Relaxed structures from a DFT study of interstitial H near the interface of SiO2 on Si(001) (model 2)

They can include metastable forms and reference structures, such as a clean host or a free molecule. Learned potentials proposed many of the starting structures, and made any amorphous part.

A periodic cell (H7O84Si167, charge -1), relaxed in r2SCAN:
258
Lattice="12.1738 0 0 0 12.1738 0 0.0833 -0.0539 29.9199" pbc="T T T"
H 12.109 8.172 0.052
Si 9.06 6.941 0.208
Si 7.036 10.74 0.533
Si 4.084 5.232 0.654
O 7.837 7.92 0.656
Si 0.917 0.415 0.834
O 8.593 5.561 0.914
O 3.816 6.781 1.041
H 3.522 1.227 1.082
Si 10.049 3.004 1.113
Si 11.149 7.755 1.09
O 2.029 11.425 1.133
Si 4.907 1.752 1.206
Si 0.008 4.097 1.232
Si 10.9 11.645 1.277
Si 7.299 8.835 1.93
O 2.958 9.097 1.865
Si 6.133 0.044 2.203
Si 8.711 4.592 2.231
Si 1.112 2.337 2.311
Si 4.716 3.751 2.357
Si 3.51 7.646 2.396
Si 2.493 10.562 2.444
Si 9.898 1.146 2.493
Si 12.033 6.072 2.464
Si 10.974 9.651 2.468
Si 6.709 4.28 3.523
Si 5.558 8.003 3.486
Si 7.9 0.666 3.635
Si 9.005 9.192 3.614
Si 4.33 11.497 3.604
Si 2.938 3.01 3.677
Si 1.771 6.685 3.699
Si 10.244 5.469 3.815
Si 0.616 10.23 3.822
Si 11.62 1.819 3.883
Si 6.095 6.134 4.883
Si 3.649 1.166 4.967
Si 7.271 2.488 4.979
Si 2.362 4.847 5.042
Si 9.605 7.359 5.038
Si 4.908 9.715 5.004
Si 8.458 10.997 5.011
Si 0.019 12.11 5.127
Si 10.934 3.667 5.153
Si 1.194 8.439 5.162
Si 5.451 1.842 6.341
Si 4.255 5.495 6.298
Si 1.862 0.575 6.41
Si 9.066 3.054 6.413
Si 7.816 6.718 6.392
Si 11.467 7.906 6.419
Si 3.071 9.105 6.395
Si 6.668 10.369 6.396
Si 10.298 11.552 6.395
Si 0.581 4.287 6.472
Si 6.055 0.025 7.727
Si 9.69 1.214 7.74
Si 4.84 3.676 7.703
Si 3.642 7.285 7.739
Si 1.208 2.416 7.755
Si 8.455 4.894 7.755
Si 12.104 6.11 7.8
Si 7.237 8.542 7.76
Si 10.894 9.741 7.77
Si 2.445 10.931 7.763
Si 7.878 0.605 9.096
Si 11.527 1.811 9.09
Si 3.022 3.061 9.099
Si 6.638 4.277 9.114
Si 10.277 5.495 9.134
Si 1.788 6.734 9.11
Si 5.421 7.937 9.127
Si 9.063 9.136 9.116
Si 0.575 10.353 9.096
Si 4.248 11.59 9.109
Si 7.244 2.417 10.443
Si 10.904 3.641 10.438
Si 2.396 4.894 10.447
Si 12.126 -0.008 10.468
Si 3.615 1.225 10.471
Si 6.046 6.122 10.476
Si 9.675 7.337 10.488
Si 1.171 8.555 10.491
Si 4.821 9.778 10.483
Si 8.475 10.965 10.474
Si 1.775 0.606 11.824
Si 5.437 1.815 11.835
Si 9.076 3.012 11.777
Si 0.554 4.281 11.78
Si 4.214 5.516 11.816
Si 11.493 7.966 11.848
Si 2.981 9.217 11.845
Si 6.646 10.396 11.831
Si 10.313 11.526 11.843
Si 7.855 6.755 11.853
Si 9.666 1.184 13.143
Si 1.194 2.467 13.127
Si 4.858 3.675 13.15
Si 8.445 4.849 13.094
Si 12.079 6.101 13.128
Si 3.619 7.377 13.139
Si 5.979 -0.009 13.239
Si 7.289 8.629 13.215
Si 10.911 9.746 13.314
Si 2.324 10.994 13.283
Si 11.536 1.801 14.422
Si 1.733 6.797 14.402
Si 7.851 0.58 14.529
Si 3.038 3.071 14.476
Si 6.674 4.285 14.527
Si 10.229 5.45 14.454
Si 5.435 8.03 14.503
Si 9.064 9.213 14.702
Si 4.144 11.557 14.653
Si 0.532 10.367 14.755
Si 2.517 5.023 15.661
Si 7.353 2.449 15.849
Si 10.912 3.597 15.751
Si 6.283 6.249 15.779
Si 3.616 1.308 15.925
Si 9.348 7.144 15.851
Si 12.069 0.155 16.007
Si 1.077 8.396 16.033
Si 4.751 9.711 16.031
Si 8.359 11.06 16.093
O 7.831 6.599 16.343
Si 0.584 4.468 16.876
Si 4.173 6.113 17.016
Si 5.503 2.015 17.196
Si 9.313 2.587 17.187
Si 11.392 7.27 17.185
Si 10.024 0.235 17.267
Si 1.746 0.912 17.303
Si 3.186 8.307 17.283
Si 6.614 10.069 17.349
O 12.086 5.827 17.516
O 5.257 3.449 17.936
H 8.251 8.013 18.241
H 2.121 11.953 18.19
O 5.851 1.005 18.408
Si 1.433 3.004 18.451
O 9.111 3.381 18.643
Si 4.217 4.456 18.659
O 11.177 7.807 18.691
O 3.009 8.536 18.919
Si 5.955 11.63 18.901
O 2.857 3.622 18.986
O 10.021 10.043 19.246
Si 10.465 11.591 19.434
Si 7.75 8.006 19.613
O 4.502 11.311 19.584
O 0.433 2.952 19.729
O 6.703 6.76 19.733
Si 10.456 8.617 19.862
O 12.029 11.727 19.913
O 4.83 4.914 20.089
O 7.03 11.645 20.139
Si 8.892 3.153 20.235
H 7.073 9.175 20.185
O 7.876 1.925 20.453
O 9.165 7.849 20.472
Si 3.128 8.308 20.519
O 9.585 -0.026 20.684
Si 5.525 6.233 20.707
O 2.331 0.02 20.77
O 10.3 2.79 20.934
O 4.395 7.375 20.915
Si 3.661 11.27 20.945
Si 8.043 0.399 20.965
O 8.267 4.429 21.028
O 11.575 8.918 20.976
O 1.772 7.662 21.128
Si 0.767 -0.034 21.196
Si 11.891 2.77 21.152
O 3.26 9.737 21.251
O 0.24 1.379 21.778
Si 0.344 7.934 21.832
O 11.739 6.519 21.897
O 6.237 5.766 22.091
O 0.079 3.937 22.192
O 4.547 11.765 22.205
H 7.791 0.283 22.407
Si 7.379 4.653 22.374
O 0.714 11.086 22.4
O 6.721 3.23 22.799
Si 12.009 5.327 22.941
O 0.42 8.663 23.289
O 8.264 5.145 23.644
Si 0.147 10.23 23.622
O 1.177 5.748 23.723
Si 4.618 -0.023 23.762
O 4.987 1.537 23.842
O 10.758 10.634 23.812
O 10.834 5.279 24.034
Si 6.178 2.555 24.16
O 3.181 11.887 24.456
Si 9.467 4.725 24.642
O 5.742 11.331 24.569
O 9.601 3.107 24.724
O 8.243 10.601 24.772
O 7.372 1.757 24.928
O 5.6 6.336 24.947
O 3.265 5.127 24.998
O 6.362 8.838 24.951
O 0.969 10.573 24.983
Si 9.77 11.031 25.029
O 5.577 3.724 25.093
O 9.735 0.475 25.236
Si 1.685 5.351 25.185
Si 6.757 10.355 25.33
Si 8.903 1.85 25.46
Si 4.776 5.054 25.486
O 0.987 3.936 25.605
Si 2.429 10.988 25.555
Si 6.072 7.564 25.878
O 3.329 9.689 25.913
O 9.249 5.375 26.115
O 1.34 6.569 26.207
O 10.321 10.134 26.254
O 2.928 2.46 26.602
O 7.41 7.184 26.699
O 0.476 1.514 26.809
Si 1.38 2.883 26.779
O 4.899 7.89 26.943
O 8.871 2.207 27.033
O 6.678 10.525 26.962
O 2.229 11.761 26.961
O 4.754 5.139 27.104
H 3.626 2.646 27.239
Si 8.305 5.976 27.283
Si 3.762 8.966 27.304
O 12.057 8.469 27.492
Si 1.127 7.393 27.589
Si 11.165 9.84 27.585
Si 0.932 0.211 27.692
O 7.324 4.78 27.791
O 2.463 8.25 27.947
O 12.054 11.171 27.859
O 5.437 2.902 28.083
O 1.091 3.667 28.148
Si 5.779 4.493 28.156
O 5.51 0.276 28.255
O 4.445 10.025 28.337
Si 5.853 10.851 28.348
O 9.309 0.121 28.499
Si 8.909 1.692 28.544
O 9.166 6.578 28.521
O 0.921 6.255 28.74
O 10.047 9.76 28.785
Si 5.876 1.654 29.034
O 1.247 0.761 29.186
O 7.472 1.793 29.271
Si 1.294 4.759 29.301
O 9.889 2.625 29.424
O 5.477 5.123 29.606
Si 9.413 11.068 29.593
O 2.874 4.68 29.727

A periodic cell (H7O84Si167, charge -1), relaxed in r2SCAN:
258
Lattice="12.1738 0 0 0 12.1738 0 0.0833 -0.0539 29.9199" pbc="T T T"
H 12.108 8.182 0.061
Si 9.052 6.938 0.203
Si 7.015 10.734 0.545
Si 4.103 5.234 0.667
O 7.835 7.916 0.668
Si 0.923 0.394 0.819
O 8.599 5.559 0.922
H 3.513 1.217 1.124
Si 10.053 2.994 1.093
O 3.862 6.787 1.053
Si 11.149 7.744 1.089
O 2.035 11.409 1.14
Si 4.899 1.746 1.215
Si 0.014 4.08 1.227
Si 10.898 11.628 1.258
Si 7.304 8.83 1.943
O 2.979 9.087 1.88
Si 6.137 0.044 2.21
Si 8.726 4.578 2.229
Si 1.125 2.319 2.301
Si 4.729 3.744 2.368
Si 3.534 7.637 2.409
Si 9.913 1.135 2.482
Si 12.044 6.057 2.46
Si 10.983 9.641 2.465
Si 2.505 10.551 2.451
Si 6.731 4.259 3.53
Si 5.579 7.987 3.503
Si 7.92 0.65 3.633
Si 9.022 9.175 3.619
Si 4.345 11.485 3.61
Si 2.95 2.991 3.678
Si 1.788 6.663 3.696
Si 10.265 5.447 3.817
Si 0.628 10.209 3.824
Si 11.638 1.798 3.876
Si 6.123 6.113 4.89
Si 3.672 1.151 4.972
Si 7.303 2.466 4.987
Si 2.385 4.826 5.045
Si 9.631 7.338 5.04
Si 4.933 9.703 5.01
Si 8.486 10.982 5.013
Si 0.044 12.093 5.127
Si 10.965 3.644 5.154
Si 1.217 8.417 5.161
Si 5.483 1.817 6.345
Si 4.285 5.466 6.3
Si 1.891 0.552 6.414
Si 9.106 3.022 6.422
Si 7.849 6.69 6.397
Si 11.496 7.874 6.425
Si 3.099 9.081 6.395
Si 6.701 10.347 6.397
Si 10.331 11.527 6.398
Si 0.612 4.259 6.48
Si 6.096 -0.002 7.731
Si 4.879 3.647 7.709
Si 3.676 7.259 7.735
Si 9.737 1.181 7.756
Si 1.248 2.389 7.766
Si 8.494 4.862 7.759
Si 12.137 6.078 7.81
Si 7.276 8.518 7.759
Si 10.936 9.715 7.773
Si 2.483 10.907 7.766
Si 7.92 0.571 9.105
Si 11.583 1.767 9.112
Si 3.067 3.029 9.11
Si 6.683 4.237 9.12
Si 10.313 5.451 9.146
Si 1.83 6.705 9.11
Si 5.462 7.902 9.119
Si 9.106 9.106 9.114
Si 0.621 10.32 9.103
Si 4.295 11.555 9.11
Si 2.442 4.87 10.447
Si 3.676 1.189 10.476
Si 7.291 2.378 10.459
Si 10.94 3.591 10.454
Si 6.096 6.09 10.468
Si 9.724 7.307 10.483
Si 1.227 8.525 10.496
Si 4.87 9.738 10.479
Si 8.527 10.93 10.48
Si 12.198 12.12 10.499
Si 9.119 2.948 11.808
Si 0.599 4.247 11.77
Si 4.271 5.483 11.812
Si 7.908 6.719 11.843
Si 11.546 7.931 11.842
Si 6.695 10.348 11.828
Si 1.872 0.549 11.853
Si 5.487 1.779 11.857
Si 3.046 9.17 11.858
Si 10.365 11.487 11.857
Si 1.259 2.431 13.097
Si 8.502 4.817 13.082
Si 12.125 6.066 13.118
Si 9.718 1.117 13.197
Si 4.905 3.653 13.155
Si 3.687 7.332 13.154
Si 7.35 8.586 13.214
Si 6.036 12.105 13.244
Si 10.981 9.709 13.315
Si 2.439 10.93 13.335
Si 11.628 1.768 14.407
Si 10.281 5.411 14.449
Si 1.793 6.73 14.386
Si 3.074 3.044 14.466
Si 6.739 4.256 14.51
Si 5.52 7.968 14.524
Si 7.873 0.483 14.574
Si 9.136 9.143 14.696
Si 0.609 10.334 14.75
Si 4.27 11.497 14.739
Si 10.995 3.567 15.719
Si 2.536 4.967 15.69
Si 7.404 2.415 15.801
Si 6.348 6.191 15.809
Si 3.655 1.293 15.916
Si 9.404 7.09 15.866
Si 12.172 0.129 15.99
Si 1.147 8.346 15.978
Si 4.877 9.591 16.141
Si 8.504 10.961 16.151
O 7.867 6.636 16.418
Si 0.6 4.452 16.948
Si 4.212 6.044 17.02
Si 5.549 2.011 17.133
Si 9.372 2.559 17.102
Si 11.473 7.273 17.145
Si 10.131 0.247 17.209
Si 1.808 0.909 17.326
Si 3.21 8.236 17.288
O 12.136 5.843 17.565
Si 6.766 10 17.587
O 5.295 3.371 17.984
O 5.915 0.859 18.192
H 2.201 11.945 18.199
Si 1.453 2.984 18.529
O 9.204 3.338 18.486
O 11.307 8.041 18.557
Si 4.266 4.407 18.68
O 2.993 8.534 18.893
O 2.892 3.605 19.022
Si 6.067 11.691 19.058
O 9.949 10.182 19.162
Si 7.257 8.44 19.412
Si 10.508 11.688 19.399
O 8.805 7.897 19.466
O 6.234 7.175 19.591
Si 10.232 8.659 19.572
O 4.598 11.337 19.662
O 0.495 2.86 19.819
H 10.124 4.764 19.938
O 12.08 11.707 19.874
O 4.907 4.923 20.067
Si 9.205 3.589 20.18
O 8.067 2.268 20.325
O 7.087 11.971 20.27
Si 2.925 8.318 20.502
O 9.65 0.126 20.609
H 7.046 9.304 20.599
Si 5.35 6.345 20.694
O 2.364 -0.028 20.797
Si 8.198 0.808 20.93
O 1.412 7.96 20.934
O 3.994 7.198 20.989
O 10.952 8.679 21.007
Si 3.698 11.238 20.992
O 10.345 2.735 21.101
O 8.195 4.586 21.103
O 3.299 9.698 21.236
Si 0.789 12.087 21.192
Si 11.925 2.709 21.254
Si 12.179 7.911 21.73
O 0.289 1.294 21.846
O 11.731 6.371 21.79
O 6.192 5.981 22.029
O 0.211 3.853 22.296
O 0.671 10.935 22.303
O 4.569 11.7 22.265
H 8.014 0.724 22.389
Si 7.262 4.778 22.367
O 6.49 3.397 22.786
Si 11.984 5.269 22.926
O 0.096 8.606 23.205
Si 12.212 10.186 23.566
O 8.102 5.19 23.718
Si 4.58 -0.011 23.802
O 4.905 1.559 23.826
O 1.074 5.807 23.768
O 10.705 10.743 23.793
O 10.728 5.259 23.928
Si 6.064 2.626 24.132
O 3.119 11.868 24.436
Si 9.376 4.759 24.614
O 9.527 3.147 24.745
O 5.691 11.39 24.674
O 8.193 10.6 24.773
O 7.286 1.839 24.87
O 0.936 10.463 24.897
O 3.186 5.178 25.035
O 5.538 6.348 24.978
O 6.285 8.864 24.961
Si 9.709 11.076 25.021
O 5.447 3.722 25.147
Si 1.605 5.389 25.211
O 9.627 0.511 25.253
Si 8.8 1.895 25.446
Si 6.715 10.369 25.359
Si 4.696 5.081 25.521
Si 2.361 10.941 25.507
O 0.923 3.965 25.633
Si 6.024 7.584 25.891
O 3.286 9.671 25.907
O 9.241 5.431 26.098
O 1.272 6.602 26.239
O 10.294 10.161 26.225
O 2.873 2.409 26.572
O 7.378 7.22 26.694
O 0.42 1.537 26.83
Si 1.345 2.892 26.776
O 2.126 11.726 26.901
O 8.749 2.216 27.033
O 4.864 7.903 26.976
O 6.675 10.505 26.997
H 3.606 2.677 27.137
O 4.687 5.155 27.144
Si 8.278 6.005 27.259
Si 3.721 8.981 27.313
O 12.011 8.493 27.518
Si 1.083 7.42 27.619
Si 11.109 9.86 27.573
Si 0.881 0.213 27.678
O 7.288 4.806 27.748
O 11.978 11.198 27.871
O 2.42 8.279 27.971
O 5.424 2.906 28.079
Si 5.757 4.501 28.149
O 1.129 3.677 28.159
O 5.513 0.282 28.262
O 4.403 10.056 28.332
Si 5.828 10.852 28.36
O 9.262 0.138 28.507
Si 8.861 1.708 28.541
O 9.132 6.584 28.519
O 0.905 6.268 28.767
O 9.982 9.768 28.764
Si 5.856 1.665 29.039
O 1.256 0.732 29.172
O 7.447 1.816 29.316
Si 1.301 4.771 29.311
O 9.871 2.63 29.404
O 5.492 5.106 29.618
Si 9.377 11.076 29.587
O 2.874 4.704 29.761

A periodic cell (H7O84Si167, charge -1), relaxed in r2SCAN:
258
Lattice="12.1738 0 0 0 12.1738 0 0.0833 -0.0539 29.9199" pbc="T T T"
H 12.124 8.173 0.051
Si 9.077 6.942 0.201
Si 7.037 10.74 0.534
Si 4.117 5.236 0.661
O 7.856 7.923 0.652
Si 0.94 0.4 0.813
O 8.613 5.563 0.912
O 3.858 6.785 1.049
H 3.532 1.225 1.099
Si 10.069 3.001 1.086
Si 11.169 7.748 1.09
O 2.048 11.411 1.135
Si 4.917 1.751 1.213
Si 0.033 4.091 1.218
Si 10.915 11.635 1.254
Si 7.319 8.831 1.932
O 2.986 9.089 1.875
Si 6.149 0.043 2.208
Si 8.738 4.584 2.223
Si 1.138 2.325 2.295
Si 4.741 3.748 2.366
Si 3.54 7.639 2.408
Si 2.515 10.553 2.45
Si 9.923 1.142 2.475
Si 12.058 6.06 2.462
Si 10.995 9.647 2.462
Si 6.743 4.265 3.53
Si 5.588 7.99 3.499
Si 7.931 0.653 3.631
Si 9.031 9.179 3.615
Si 4.354 11.486 3.611
Si 2.96 2.995 3.678
Si 1.798 6.667 3.702
Si 10.273 5.451 3.817
Si 0.638 10.214 3.825
Si 11.648 1.803 3.87
Si 6.129 6.118 4.893
Si 3.679 1.152 4.974
Si 7.309 2.469 4.988
Si 2.391 4.828 5.049
Si 9.635 7.341 5.041
Si 4.938 9.703 5.012
Si 8.491 10.984 5.014
Si 0.048 12.098 5.126
Si 10.969 3.646 5.154
Si 1.219 8.42 5.166
Si 4.29 5.469 6.307
Si 1.894 0.552 6.417
Si 5.487 1.819 6.35
Si 9.11 3.025 6.426
Si 7.854 6.696 6.405
Si 11.496 7.879 6.431
Si 3.099 9.083 6.4
Si 6.703 10.35 6.402
Si 10.334 11.532 6.401
Si 0.615 4.26 6.483
Si 6.095 0 7.74
Si 4.881 3.649 7.716
Si 3.677 7.262 7.743
Si 9.734 1.183 7.764
Si 1.248 2.388 7.769
Si 8.496 4.864 7.767
Si 12.134 6.078 7.814
Si 7.278 8.524 7.77
Si 10.934 9.721 7.781
Si 2.478 10.906 7.774
Si 7.918 0.573 9.118
Si 11.583 1.769 9.117
Si 3.066 3.026 9.115
Si 6.685 4.237 9.129
Si 1.824 6.705 9.114
Si 5.46 7.911 9.132
Si 9.106 9.12 9.13
Si 0.614 10.327 9.12
Si 4.288 11.554 9.118
Si 10.313 5.452 9.16
Si 2.432 4.867 10.449
Si 3.666 1.185 10.486
Si 7.284 2.378 10.475
Si 10.934 3.584 10.467
Si 6.094 6.093 10.473
Si 9.724 7.316 10.491
Si 1.221 8.523 10.505
Si 4.873 9.748 10.499
Si 8.52 10.938 10.508
Si 12.179 12.127 10.518
Si 9.115 2.937 11.827
Si 0.593 4.24 11.785
Si 4.262 5.475 11.806
Si 7.905 6.734 11.847
Si 1.856 0.553 11.866
Si 5.479 1.754 11.867
Si 11.542 7.937 11.861
Si 3.042 9.167 11.864
Si 6.686 10.375 11.865
Si 10.344 11.527 11.896
Si 1.237 2.426 13.132
Si 4.888 3.635 13.137
Si 8.493 4.821 13.067
Si 12.115 6.058 13.133
Si 3.691 7.321 13.15
Si 7.339 8.595 13.228
Si 9.642 1.123 13.273
Si 10.978 9.732 13.324
Si 2.434 10.93 13.338
Si 6.078 12.138 13.31
Si 11.583 1.78 14.437
Si 1.8 6.716 14.383
Si 3.074 3.025 14.481
Si 6.706 4.295 14.46
Si 10.254 5.417 14.459
Si 5.515 7.938 14.537
Si 7.79 0.689 14.741
Si 9.129 9.187 14.697
Si 4.269 11.483 14.736
Si 0.609 10.349 14.766
Si 2.535 4.953 15.699
Si 10.959 3.583 15.761
Si 6.362 6.165 15.831
Si 9.4 7.131 15.843
Si 3.666 1.264 15.927
Si 12.163 0.155 16.023
Si 1.167 8.342 15.967
Si 4.853 9.555 16.116
Si 8.456 11.015 16.119
Si 7.335 2.927 16.228
O 7.868 6.702 16.409
Si 0.573 4.485 16.93
Si 4.228 5.959 17.049
H 7.191 4.234 17.131
Si 11.477 7.303 17.106
Si 10.107 0.256 17.236
Si 5.486 1.996 17.245
Si 1.807 0.959 17.348
Si 9.418 2.594 17.256
Si 3.223 8.178 17.284
Si 6.762 9.92 17.525
O 12.105 5.865 17.578
O 6.084 0.77 18.13
H 2.164 12.005 18.247
O 4.927 3.063 18.34
Si 1.355 3.039 18.543
O 11.33 8.105 18.51
O 9.39 3.342 18.755
Si 4.121 4.377 18.797
O 3.013 8.5 18.892
Si 6.041 11.581 18.979
O 2.639 3.824 19.208
O 9.885 10.164 19.224
Si 7.281 8.365 19.332
O 8.839 7.827 19.43
Si 10.493 11.655 19.395
O 6.26 7.088 19.496
Si 10.24 8.637 19.552
O 4.542 11.409 19.6
O 0.29 2.822 19.758
O 12.061 11.664 19.877
O 4.829 4.936 20.145
O 7.071 11.709 20.234
Si 8.957 3.21 20.305
O 7.89 2.007 20.474
Si 2.958 8.334 20.5
H 7.051 9.182 20.549
O 9.655 0.112 20.64
Si 5.38 6.358 20.663
O 2.336 0.039 20.804
Si 3.671 11.29 20.948
Si 8.117 0.492 20.994
O 8.259 4.517 20.975
O 4.096 7.291 21.022
O 1.463 7.916 20.958
O 10.981 8.632 20.982
O 10.271 2.878 21.197
O 3.26 9.755 21.192
Si 0.763 12.084 21.182
Si 11.872 2.709 21.25
Si 12.211 7.889 21.72
O 0.181 1.275 21.822
O 11.748 6.344 21.792
O 6.319 5.997 21.947
O 4.569 11.735 22.212
O 0.228 3.833 22.272
Si 7.357 4.795 22.303
O 0.688 10.936 22.295
H 7.927 0.375 22.444
O 6.611 3.416 22.753
Si 12.056 5.256 22.93
O 0.116 8.598 23.19
O 8.268 5.224 23.585
Si 0.067 10.177 23.558
O 1.177 5.785 23.72
Si 4.61 0.011 23.754
O 4.974 1.579 23.757
O 10.735 10.738 23.785
O 10.849 5.249 23.991
Si 6.133 2.636 24.09
O 3.156 11.908 24.415
Si 9.452 4.774 24.599
O 5.724 11.395 24.606
O 9.559 3.16 24.729
O 7.343 1.832 24.826
O 8.222 10.634 24.756
O 6.337 8.876 24.942
O 0.983 10.466 24.874
O 3.261 5.203 25.017
O 5.628 6.349 24.954
Si 9.744 11.084 25.015
O 5.519 3.737 25.093
O 9.683 0.524 25.235
Si 1.677 5.393 25.187
Si 6.741 10.391 25.332
Si 8.846 1.9 25.438
Si 4.77 5.091 25.5
Si 2.404 10.964 25.482
O 1.002 3.964 25.602
Si 6.071 7.599 25.876
O 3.339 9.699 25.87
O 9.238 5.452 26.062
O 1.306 6.607 26.2
O 10.317 10.161 26.214
O 2.931 2.439 26.586
O 7.41 7.244 26.708
O 0.471 1.544 26.808
Si 1.394 2.902 26.769
O 4.885 7.906 26.932
O 2.165 11.737 26.88
O 8.775 2.219 27.019
O 6.686 10.539 26.964
O 4.753 5.159 27.117
H 3.645 2.674 27.189
Si 8.308 6.02 27.26
Si 3.753 8.994 27.278
O 12.038 8.494 27.489
Si 1.114 7.424 27.587
Si 11.14 9.863 27.562
Si 0.917 0.219 27.664
O 7.329 4.814 27.753
O 12.014 11.202 27.838
O 2.447 8.294 27.922
O 5.457 2.917 28.078
O 1.135 3.69 28.14
Si 5.795 4.51 28.152
O 5.525 0.294 28.254
O 4.434 10.057 28.307
Si 5.852 10.867 28.346
O 9.292 0.14 28.488
Si 8.888 1.71 28.532
O 9.175 6.587 28.511
O 0.943 6.277 28.735
O 10.016 9.775 28.752
Si 5.879 1.671 29.041
O 1.282 0.732 29.16
O 7.473 1.813 29.301
Si 1.323 4.78 29.298
O 9.894 2.638 29.392
O 5.509 5.124 29.61
Si 9.403 11.082 29.578
O 2.9 4.701 29.732
